Simulation summary

r2SCAN+rVV10 gives AlSnSr2Te5 (space group Cmc21, #36) a mean atoms-in-molecules (AIM) charge on Sr of 1.49 e, a mean atoms-in-molecules (AIM) charge on Al of 1.97 e, a mean atoms-in-molecules (AIM) charge on Sn of 0.77 e and a mean atoms-in-molecules (AIM) charge on Te of -1.14 e.